DFT results

When an atomically thin sheet of copper oxide (CuO2) in R-3m (1-layer slab) is calculated with LDA, the density of states within about 0.2 eV of the Fermi energy is 1.589 states/eV per atom.